First-principles data

GAM gives the (100) facet of WRh8 [I4/mmm] (8.1 Å thick) a density of states within about 0.2 eV of the Fermi level of 1.290 states/eV per atom.
optPBE-vdW gives a (100) surface slab of Pt4Ni5 (t_film ≈ 8 Å, surface ∥ parent {110}_cubic, outermost Ni → Co) a density of states within about 0.2 eV of the Fermi level of 1.371 states/eV per atom, a spin polarisation near the Fermi level of -57.89 % and a largest spin moment on one atom of 1.985 μB.